Computed values

formula; space group; system; method; result
Ba2Ag2AsP; P-6m2; holes; HSE06 + spin-orbit coupling; "thermoelectric power at 900 K and a carrier density of 1e+18 cm⁻³ 357 uV/K; thermoelectric power at 900 K and a carrier density of 1e+19 cm⁻³ 327 uV/K; thermoelectric power at 900 K and a carrier density of 1e+20 cm⁻³ 158 uV/K"
LiCo2O4 (lithium cobalt oxide); #10; T/K = 300; r2SCAN+U; "percentage ratio of third-order to harmonic forces under classical thermal sampling 13; percent of heat-carrying phonon scattering due to four-phonon processes 18; off-diagonal contribution to lattice thermal conductivity in percent 2"